Simulation summary

Compound & Space group & Theory & Remark & min. optical phonon freq. at Γ (imag. as negative) [cm⁻¹] \\
\hline
AgAuK2S2 & #187 & HSE & doubtful: differences from other cells or methods may come from unequal k-meshes, smearings or other settings & -86.78 \\
ordered Mo3Sn0.5Si0.5 & #123 & PET-OMAD-S (machine-learned potential) & - & -34.04 \\